First-principles data

## tetragonal β-bismuth(III) oxide, under uniaxial strain of +1% in the [110] direction
MACE-MPA-0+D3(BJ) (machine-learned potential) results
strain-induced change in total energy: 0.345 meV per atom
uniaxial normal stress (compression negative): 0.626 GPa

## V7Cr6 in R-3m, +3% equibiaxial strain in (0001)
MACE-MPA-0 (machine-learned potential) results
strain-induced change in total energy: 18.67 meV per atom
mean in-plane stress (negative in compression): 7.438 GPa

## Sc2CuC2 in C2/m, -2% uniaxial strain along [001]
PET-OMat-S (machine-learned potential) results
remark: doubtful: it relaxed to a cell whose proportions differ from the given one's by over 8%
strain-induced change in total energy: 1.410 meV per atom
uniaxial normal stress (compression negative): -1.872 GPa

## Mn2Mo3Pt2Ni3 in P4/mmm, -1% equibiaxial strain in (110)
MACE-MPA-0 (machine-learned potential) results
strain-induced change in total energy: 2.475 meV per atom
mean in-plane stress (negative in compression): -2.932 GPa

## Zr4NiPt3Ge4 in Pm, under uniaxial strain of +1.5% in the [010] direction
PET-OMAD-S (machine-learned potential) results
strain-induced change in total energy: 1.832 meV per atom
uniaxial normal stress (compression negative): 2.289 GPa

## ordered AlP0.2Sb0.8 in R3m, +1% equibiaxial strain in (0001)
PBEsol results
strain-induced change in total energy: 1.977 meV per atom
mean in-plane stress (negative in compression): 1.169 GPa

## FeNb2S6 in Cm, under uniaxial strain of -0.8% in the [010] direction
r2SCAN+D3(BJ) results
strain-induced change in total energy: 0.555 meV per atom
uniaxial normal stress (compression negative): -1.230 GPa

## Ti6ZnSn in P4/mmm, +0.75% equibiaxial strain in (001)
PET-MAD-S 1.6 (machine-learned potential) results
strain-induced change in total energy: 0.386 meV per atom
mean in-plane stress (negative in compression): 0.539 GPa

## Mg2LaSmCu4 in P-6m2, under uniaxial strain of +0.5% in the [0001] direction
MACE-MPA-0 (machine-learned potential) results
strain-induced change in total energy: 0.062 meV per atom
uniaxial normal stress (compression negative): 0.189 GPa

## AuBiTe in C2/c, +2.4% biaxial strain parallel to (001), zero out-of-plane strain
r2SCAN+D3(BJ)-ATM results
strain-induced change in total energy: 8.527 meV per atom
mean in-plane stress (negative in compression): 1.819 GPa

## barium titanium selenide in P3m1, [0001]–[11-20] shear strain: +4.5%
PET-OMat-S (machine-learned potential) results
strain-induced change in total energy: 4.382 meV per atom
shear component of the stress tensor: 1.143 GPa

## Sn3GeTe4 in P2/c, +1.5% uniaxial strain along [001]
MACE-MPA-0 (machine-learned potential) results
strain-induced change in total energy: 0.807 meV per atom
uniaxial normal stress (compression negative): 0.564 GPa

## Ba3Mg3In2Ga in P-62m, +3% biaxial strain in the (11-20) plane
SevenNet-0 (machine-learned potential) results
strain-induced change in total energy: 4.577 meV per atom
mean in-plane stress (negative in compression): 0.701 GPa

## FeCo6Pt7 in C2/m, +1% equibiaxial strain in (001)
EAM (force field) results
strain-induced change in total energy: 2.141 meV per atom
mean in-plane stress (negative in compression): 2.643 GPa

## AuAg8 in I4/mmm, +0.5% equibiaxial strain in (001)
GFN1-xTB (tight binding) results
strain-induced change in total energy: 0.161 meV per atom
mean in-plane stress (negative in compression): 0.282 GPa

## vysotskite (palladium(II) sulfide), under uniaxial strain of +2.4% in the [100] direction, other dimensions fixed
r2SCAN results
strain-induced change in total energy: 5.330 meV per atom
uniaxial normal stress (compression negative): 4.105 GPa

## CoNi3Cu2 in P3m1, under uniaxial strain of +1.2% in the [11-20] direction
EAM (force field) results
strain-induced change in total energy: 0.940 meV per atom
uniaxial normal stress (compression negative): 2.182 GPa

## A15 Nb3Si in Pm-3n, -1.2% equibiaxial strain in (111)
PET-OMat-S (machine-learned potential) results
strain-induced change in total energy: 4.128 meV per atom
mean in-plane stress (negative in compression): -3.364 GPa

## Al3B4P5As2 in Imm2, -0.75% equibiaxial strain in (010)
PET-OMAD-S+D3(BJ) (machine-learned potential) results
strain-induced change in total energy: 1.444 meV per atom
mean in-plane stress (negative in compression): -2.023 GPa

## SrPd4O8 in R-3m, +3% biaxial strain parallel to (0001), zero out-of-plane strain
BEEF-vdW results
strain-induced change in total energy: 18.41 meV per atom
mean in-plane stress (negative in compression): 6.115 GPa

## Ag2HgGeSe4 in Pmn2_1, +1% equibiaxial strain in (001)
PET-OMat-S (machine-learned potential) results
strain-induced change in total energy: 1.213 meV per atom
mean in-plane stress (negative in compression): 0.706 GPa

## Ag2SnCl6 in R-3, -3% biaxial strain parallel to (0001), zero out-of-plane strain
rev-vdW-DF2 results
strain-induced change in total energy: 10.71 meV per atom
mean in-plane stress (negative in compression): -2.236 GPa

## Pb3SnTe4 in C2/m, +0.5% equibiaxial strain in (001)
GFN1-xTB (tight binding) results
strain-induced change in total energy: 0.611 meV per atom
mean in-plane stress (negative in compression): 0.680 GPa

## Zr2TiSn2Se10 in P3m1, -0.8% uniaxial strain along [1-100]
rev-vdW-DF2 results
strain-induced change in total energy: 0.523 meV per atom
uniaxial normal stress (compression negative): -0.785 GPa